1. Tl3OCl (P63/mmc, hexagonal): r2SCAN+rVV10 B_0 31 GPa
2. Mn2SiB2 (P4/mbm): DFT-r2SCAN net magnetic moment μ 0.00 μ_B/atom
3. Au2Bi3 (P63/mmc): DFT-r2SCAN net magnetic moment μ 0.00 μ_B/atom
4. yttrium dioxymonocyanamide (P63/mmc, hexagonal): DFT-r2SCAN net magnetic moment μ 0.00 μ_B/atom